DFT results

Within r²SCAN, sigma-5 (310)[001] symmetric tilt grain boundary in fcc Cu with P impurity (substitutional at a Cu site 2.1 Å from the GB plane, one solute per 0.81 nm²) (remark: this method missed its lab check) is found to have an impurity segregation energy with respect to the substitutional position in bulk Cu (negative = attractive) of -0.26 eV. Within GGA-PBEsol, Co at the Cu(111)/bcc Ta(110) coincidence interface (1 solute per 0.78 nm², 14:10 surface unit cell match, twist angle 10.2°, Ta strain 3.1% and -2.7%) (remark: not checked against measurements; an idealized interface, with no sites tried inside the Ta) is found to have an E_seg,min (from a bulk Cu substitutional site, negative if bound) of -0.50 eV.